Calculated properties

Formula  Symmetry  Functional  Heat of formation [eV per atom]
VGe  P213, cubic  DFT (PBEsol)  -0.3
Ti6PtTe2  P-62m, hexagonal  DFT (r2SCAN)  -0.6